{"formula": "hexagonal vanadium aluminum carbide", "sg": "P6₃/mmc, hexagonal", "case": "Be_Al defect", "xc": "r²SCAN", "atomic magnetic moment of beryllium [μ_B]": 0, "relaxation volume [Å3]": -3.8, "minimum Be-V distance [Å]": 2.70, "minimum Be-Al distance [Å]": 2.83}
{"formula": "Ti5Si3", "sg": "P63/mcm", "case": "interstitial Be", "xc": "r²SCAN", "atomic magnetic moment of beryllium [μ_B]": 0.01, "relaxation volume [Å3]": 7.2, "minimum Be-Ti distance [Å]": 2.35}
{"formula": "Ru2Al3", "sg": "I4/mmm", "case": "Be migration by the vacancy mechanism, on Ru's site, paired with a vacancy of Ru", "xc": "r²SCAN", "Be magnetic moment at the saddle point [μ_B]": 0, "relaxation volume at the saddle point [Å3]": 4.3, "minimum Be-Al distance at the transition state [Å]": 2.10, "minimum Be-Ru distance at the transition state [Å]": 2.63}
{"formula": "Be atom dissolved interstitially in amorphous Ti₃₈B₂₅N₃₇", "case": "inserted into the largest voids, then relaxed, average over sites", "xc": "r²SCAN", "remark": "a learned potential made the glass", "atomic magnetic moment of Be at the saddle of the minimum-barrier hop [μ_B]": 0, "distance between Be and the closest neighboring atom at the saddle point of the lowest-barrier jump [Å]": 1.67}